First-principles data

| formula | system | method | remark | result |
|---|---|---|---|---|
| methylated amorphous SiO₂ with 2.8 Si-CH₃/nm² and 1.4 OH/nm² (model of SiOCH) | reaction HCOOH → CH2O2(CH3)* (in which the surface's Si-C bond parts, with what it took from the surface in brackets), 1.45 nm² periodic slab, gas held at 10 Pa | transition-state theory on optB88-vdW//r2SCAN+rVV10 | r2SCAN+rVV10 missed its lab check on sticking probabilities; one patch of a glass that a learned potential made; the slab may have a lower form; with estimated vibrations | log10 of the net rate per site in s⁻¹, ignoring competing reactions (150 °C) -29.9; log10 of the net rate per site in s⁻¹, ignoring competing reactions (250 °C) -24.3; log10 of the net rate per site in s⁻¹, ignoring competing reactions (350 °C) -20.6; log10 of the net rate per site in s⁻¹, ignoring competing reactions (450 °C) -17.8 |
| clean Ru(0001) surface | reaction Ru(dmbd)(CO)3 → Ru(dmbd)(CO)2* + CO* (Ru(dmbd)(CO)3 = tricarbonyl(2,3-dimethylbutadiene)ruthenium) at a full inhibitor layer of acetic acid (bound by AcOH → C2H3O2* + ½ H2; 7.6 per nm²), less one molecule per cell,, 1.57 nm² periodic slab, gas held at 10 Pa | transition-state theory on optB88-vdW//r2SCAN+rVV10 | not checked against measurements; a higher saddle may lie on the way; a spectator ligand has slipped on or left its metal; from a constrained structure, not a true saddle; the inhibitors move aside, over an unknown barrier; the product can fall back, so it assumes a further step that takes 1 s; with estimated vibrations | log10 of the net rate per site in s⁻¹, ignoring competing reactions (150 °C) -30.0; log10 of the net rate per site in s⁻¹, ignoring competing reactions (250 °C) -27.3; log10 of the net rate per site in s⁻¹, ignoring competing reactions (350 °C) -25.5 |